First-principles data

Calculations on Ni on the W site at the (114)[1-10] symmetric tilt grain boundary in C11b WSi2 (A = 0.82 nm² per solute) with RPBE (remark: not checked against measurements) yield a segregation energy from a substitutional site in bulk WSi2 (negative if bound) (most stable site) of -1.59 eV.